DFT results

We ran HSE06 hybrid DFT on a Cu_Rh center in SrMgRh₄ [F-43m] (25% Cu doping) and found that its N(E) within ~0.4 eV of E_F is 0.643 states/eV per atom.
When SrAgVO4 [P21/m] is calculated with r2SCANh, the theoretical largest energy gap near the Fermi level is 3.608 eV and the theoretical energy gap between occupied and unoccupied states is 3.608 eV.
When a neutral Bi_Li center in LiSn₂BiSe₄ [P2/m] (32 atoms per supercell, pure elements as reference) is calculated with rev-vdW-DF2 (remark: doubtful: it includes the strain energy of another functional's geometry), the formation enthalpy is 2.4 eV.
When CdHgSSe [P3m1] is calculated with HSEsol, the theoretical smallest valence-to-conduction band gap at the same k-point is 0.589 eV.